First-principles data

crystal; space group; theory; remark; formation energy [eV per atom]
Rb3RhH6; Fm-3m, #225; PBEsol; -; -0.35
Sc4RhGa3; P4/mmm, #123; PBEsol; -; -0.73
Ti3Cu2Ga; P4/mmm, #123; optB86b-vdW; doubtful: it includes the strain energy of another functional's geometry; -0.22
RhPdCuIn; F-43m, #216; HSE06; -; -0.49
GaAl2PAs2; Immm, #71; r²SCAN+D3(BJ); doubtful: it includes the strain energy of another functional's geometry; -0.22
Mg2Y2Rh4Sn3Si; Cm; HSE06; doubtful: it includes the strain energy of another functional's geometry; -0.87
Cu2AgSn3Sb3; R3, #146; LDA; -; 0.11
Sc6IrRh3Cu2; Cm, #8; SevenNet-0 (machine-learned potential); -; -0.81